rev-vdW-DF2//r²SCAN+rVV10 run on GaF₃ (bulk) (R-3c), etch reaction GaF3(s) + Hhfac(g) → GaF2(hfac)(g) + HF(g) (remark: only r2SCAN+rVV10 has a lab check's verdict) finished: overall energy of reaction per atom etched = 1.53 eV
r2SCAN meta-GGA run on amorphous In-Ga-Zn oxide (In:Ga:Zn = 2:1:3), In atom (bonded to 5 O; 3.67 Å from the defect) at an O vacancy holding one H (charge +1; as H on metal; the missing O was bonded to 1 In, 1 Ga and 2 Zn; nearest metals Ga at 1.8 Å, Zn at 2.0 Å, Zn at 2.4 Å, In at 2.6 Å and Zn at 3.5 Å) (remark: such values missed their lab check, which had only other elements; a learned potential made the glass) finished: ¹¹⁵In quadrupole coupling C_Q (eQV_zz/h) = 374 MHz, electric field gradient asymmetry parameter = 0.20
r2SCAN meta-GGA run on underdense amorphous InGaZnO₄ of density 5.53 g/cm³, O atom (bonded to 1 In, 1 Ga and 1 Zn; to 1 In, 1 Ga and 2 Zn without the defect; 2.24 Å from the defect) at interstitial H (charge +1; as a hydroxyl; nearest metals Zn at 2.4 Å, In at 2.6 Å, In at 2.7 Å, Ga at 2.9 Å and In at 3.4 Å) (remark: such values missed their lab check; a learned potential made the glass; includes a lasting rearrangement of the glass) finished: electric quadrupole coupling constant C_Q of the O-17 nucleus = -4.36 MHz, electric field gradient asymmetry parameter = 0.73
a collision-limit estimate on CCSD(T)//PBE0-D3(BJ) with Lindemann falloff run on the gas-phase reaction WOBr3 → WBr3 + O (remark: not checked against measurements) finished: common logarithm of an upper bound to k in s⁻¹ at 300 °C, N₂ bath gas at 100 Pa = -45.2
HISS run on zinc blende SiGe (F4̄3m, #216), chromium dopant on a silicon site (CrSi), ordered alloy, total magnetic moment 2 μB for q = 0 and 3 μB for q = -1 (remark: may be a broken-symmetry spin state) finished: offset ΔQ of the potential energy curve minima for charge states 0 and -1 = 2.61 amu^½ Å, largest atomic displacement between the 0 and -1 charge states = 0.14 angstrom
transition-state theory on optB88-vdW//r²SCAN+rVV10 run on clean (110) facet of Mo, MoCl5 adsorbed on a full inhibitor layer of ethanethiol (bound by EtSH → C2H5S* + ½ H2; 5.9 per nm²), less one molecule per cell,, cell footprint 1.54 nm² (remark: not checked against measurements; the inhibitors move aside, over an unknown barrier; with estimated vibrations) finished: Arrhenius desorption activation energy of the intact molecule at 400 °C = 3.31 eV, log10 of the rate coefficient for molecular desorption in s⁻¹ at 250 °C = -13.8, log10 of the rate coefficient for molecular desorption in s⁻¹ at 400 °C = -6.7, log10 of the rate coefficient for molecular desorption in s⁻¹ at 550 °C = -2.2
rev-vdW-DF2 run on Mo5Si3 (I4/mcm), (101) surface, outer planes as cut: Si/Mo/Mo/Si at depths of 0.0/0.4/1.1/1.5 Å, axes: 9.7 × 9.7 × 4.9 Å (remark: not checked against measurements) finished: surface energy per unit area (at mid-range chemical potentials) = 2.61 J/m^2, surface energy per unit area (Si-poor limit) = 2.62 J/m^2, surface energy per unit area (Si-rich limit) = 2.60 J/m^2
r²SCAN+rVV10 run on t-Hf₀.₅Zr₀.₅O₂ (112) slab in vacuum (P42/nmc, 8 cation layers), orientation given in the axes of a 3.6 × 3.6 × 5.2 Å cell, Hf planes alternating with Zr planes, 3 H₂O per surface, in-plane cell area 37 Å² (remark: not checked against measurements; it may have no barrier to the lower form; only metastable) finished: energy with respect to the bulk monoclinic (P21/c) phase and isolated H₂O at 0 K = 26.7 meV per cation, E − E_min (E_min: lowest energy found for this film) = 79 meV per cation